{"formula": "low-density amorphous structure of InGaZnO4 at 4.75 grams per cubic centimetre", "case": "O atom (bonded to 1 In, 1 Ga and 1 Zn at 1.86 to 2.20 Å), defect-free, quenched sample 8", "xc": "r²SCAN", "remark": "such values missed their lab check; a learned potential made the glass", "C_Q(¹⁷O) [MHz]": 4.49, "asymmetry parameter η of the electric field gradient tensor": 0.39}
{"formula": "amorphous multicomponent oxide with In, Ga and Zn cations in a mole ratio of 2:1:1", "case": "O atom (bonded to 1 In, 1 Ga and 1 Zn; 3.07 Å from the defect) at an O vacancy (charge +2; the missing O was bonded to 1 In and 2 Ga; nearest metals Ga at 2.3 Å, In at 2.5 Å, Ga at 2.6 Å, In at 3.1 Å and In at 3.6 Å)", "xc": "LAK on r²SCAN geometries", "remark": "such values missed their lab check; a learned potential made the glass", "C_Q(¹⁷O) [MHz]": 4.93}
{"formula": "amorphous multicomponent oxide with In, Ga and Zn cations in a mole ratio of 5:1:6", "case": "O atom (bonded to 1 Ga and 2 Zn; 3.14 Å from the defect) at interstitial H (charge -1; as H on metal; nearest metals Zn at 1.7 Å, In at 2.0 Å, In at 2.8 Å, In at 3.0 Å and Zn at 3.1 Å)", "xc": "r²SCAN", "remark": "such values missed their lab check; a learned potential made the glass; usually not the lowest form at this charge", "C_Q(¹⁷O) [MHz]": 3.99, "asymmetry parameter η of the electric field gradient tensor": 0.60}
{"formula": "amorphous multicomponent oxide with In, Ga and Zn cations in a mole ratio of 1:2:1", "case": "O atom (bonded to 1 In and 2 Ga at 1.85 to 2.14 Å), defect-free, quenched sample 4", "xc": "r²SCAN", "remark": "such values missed their lab check; a learned potential made the glass", "C_Q(¹⁷O) [MHz]": 4.83, "asymmetry parameter η of the electric field gradient tensor": 0.49}
{"formula": "amorphous multicomponent oxide with In, Ga and Zn cations in a mole ratio of 2:2:1", "case": "O atom (bonded to 1 In, 1 Ga and 1 Zn at 1.88 to 2.07 Å), defect-free, quenched sample 3", "xc": "HSE06 on r²SCAN geometries", "remark": "such values missed their lab check; a learned potential made the glass", "C_Q(¹⁷O) [MHz]": 5.90}